Computed values

SrPb₂(PF₆)F₅ (space group P1) | DFT (LDA) | net magnetic moment: 0.00 μB per atom
CrSnF6 (space group I4/mmm) | r2SCAN+U | calculated band gap: 0.61 eV
thallium tantalum fluoride (Tl₂TaF₇) (space group P-4m2) | DFT (r2SCAN) | formation energy: -2.97 eV per atom
Sr₃(SO₄)₂(TeO₃) (space group P1) | DFT (r2SCAN) | volume: 18.5 Å³ per atom
Co₃GeSi₂ (space group Pmc2₁) | DFT (r2SCAN) | formation energy: -0.31 eV per atom
Fr5Pb2F9 (space group I4/mmm) | hybrid DFT (HSE06) | calculated least direct gap: 4.19 eV
sodium yttrium indium selenide (NaY₂InSe₄) (space group C2/m) | r2SCAN+rVV10 | formation energy: -1.73 eV per atom
Ta3WOs4B2 (space group P4/mbm) | DFT-PBE | net magnetic moment: 0.00 μB per atom
triple perovskite Ba₃CoTa₂O₉ | r2SCAN+U | density: 7.87 g/cm³ | energy above competing phases: -62 meV/atom
Li₆BiH₂I (space group P6₃/mmc) | a fit to the RPA's screening (on r2SCAN's bands) | inverse range of the screening: 1.11 Å⁻¹
Li₃Rh intermetallic (space group Fm-3m) | hybrid DFT (HSE06) | calculated band gap: 0.00 eV
cesium bismuth telluride (CsBiTe₂) (space group P6₃/mmc) | r2SCAN+rVV10 | density: 6.15 g/cm³ | cohesive energy: 2.83 eV/atom
zinc vanadium oxide (ZnV₂O₆) (space group I4/mmm) | DFT (r2SCAN) | density: 1.80 g/cm³ | cohesive energy: 5.40 eV/atom [observed: ZnV2O6 (C2): density = 4350 kg/m³]
tetragonal Sr₂MgMoO₆ | DFT-PBE | density: 5.15 g/cm³ | energy above competing phases: -10 meV/atom | cohesive energy: 5.62 eV/atom
sodium tantalum nitride (NaTaN₂) (space group R-3m), NSP calculation | DFT (r2SCAN) | density: 8.10 g/cm³ | cohesive energy: 5.77 eV/atom
Li₂SiO₃ (space group Cmc2₁) | r2SCANh | calculated band gap: 7.03 eV
Sr3SnSe4 (space group Pmn21) | DFT (r2SCAN) | density: 4.71 g/cm³ | cohesive energy: 4.24 eV/atom
copper gold oxide (Cu₅Au₄O₁₁) (space group C2) | DFT (r2SCAN) | formation energy: -0.41 eV per atom
strontium calcium bromide (SrCa₂Br₆) (space group Pbca) | r2SCAN+rVV10 | volume: 30.4 Å³ per atom
beryllium aluminum hydride (BeAlH₅) (space group P2₁) | hybrid DFT (HSE06) | volume: 8.8 Å³ per atom
Ca6Pb2Sn (space group P-3m1) | DFT-PBE | density: 3.88 g/cm³ | energy above competing phases: 36 meV/atom | cohesive energy: 2.83 eV/atom
CuZnBS₃ (space group C222₁) | an optimally tuned hybrid with spin-orbit coupling | calculated band gap: 3.24 eV
rubidium aluminum hydride (RbAlH₂) (space group Cmcm) | DFT (r2SCAN) | net magnetic moment: 0.00 μB per atom
rubidium vanadium fluoride (Rb₂VF₅) (space group P4/mmm) | r2SCAN+U | net magnetic moment: 0.00 μB per atom
holmium vanadium boride (HoVB₄) (space group P6/mmm) | DFT-PBE | volume: 9.6 Å³ per atom
lithium chromium fluoride (Li₂CrF₄) (space group Immm) | r2SCAN+U | largest atomic moment: 2.87 μB | magnetisation: 0.00 T | lead of parallel spins over the best other order: -181 meV per magnetic atom
Hf₄Sb₂H (space group I4mm) | DFT (r2SCAN) | volume: 18.9 Å³ per atom
silver vanadium oxide (Ag₂VO₄) (space group C2/m) | hybrid DFT (HSE06) | calculated least direct gap: 1.16 eV
Ni₄TeO₈ (space group P-1) | r2SCAN+U | formation energy: -1.07 eV per atom
Lu2Hf2O7 (space group P1) | hybrid DFT (HSE06) | volume: 12.4 Å³ per atom
LaCoSn intermetallic (space group Pnma) | DFT-PBE | bulk modulus: 66 GPa
cesium mercury bromide (CsHg₂Br₅) (space group P2₁/m) | DFT-PBE | net magnetic moment: 0.00 μB per atom